## amorphous ternary oxide containing indium and gallium in a mole ratio of 1 to 2, O atom (bonded to 1 In and 2 Ga; 3.27 Å from the defect) at interstitial H (charge -1; as H on metal; nearest metals Ga at 1.7 Å, In at 1.9 Å, Ga at 3.0 Å, Ga at 3.3 Å and In at 3.3 Å)
LAK on r2SCAN geometries results
remark: such values missed their lab check; a learned potential made the glass; usually not the lowest form at this charge
NQCC C_Q for ¹⁷O: 4.65 MHz

## (0001)-oriented hexagonal La2O3 with a hydroxylated surface (OH coverage: 10.0 nm⁻²), band of the rock of CH3 bonded to Si (the higher in wavenumber of 2 such; 3 modes per cell) at the reacting site after the step O-H* + SiMe3(NMe2) → O-SiMe3* + HNMe2, in-plane cell area of 1.2 nm²
PBEsol results
remark: such values missed their lab check in r2SCAN+rVV10; one of several forms of this termination; the product may have lower forms
intensity-weighted average harmonic wavenumber: 807 cm^-1